{"compound": "CH3CH2O adsorbed on Ru(0001) precovered with 5.9 CH3 per nm²", "system": "1.02 nm² cell", "method": "rev-vdW-DF2", "shortest bond from adsorbate O to surface Ru [Å]": 2.15, "longest C-H bond length within the adsorbate [Å]": 1.11, "C-C bond length within the adsorbate [Å]": 1.51, "C-O bond length within the adsorbate [Å]": 1.44}